Computed values

Crystal & Symmetry & experiment & Method & Result \\
\hline
MgCu2-type V2Zr & - & a = 7.438 Å (C15, X-ray diffraction) & revPBE & lattice constant a 7.395 Å \\
LuCoC2 & Amm2 & - & r2SCAN0 & spin moment of Co 1.03 μB \\
orthorhombic potassium cyanide & Pmmn & KCN (cubic, Fm-3m): bulk modulus = 14.3 GPa (single crystal, 298 K, derived from single-crystal elastic constants) & RPBE & bulk modulus 12 GPa \\
C15 Zn2Hf & Fd-3m & - & PBE+D3 & spin moment of Hf 0.42 μB \\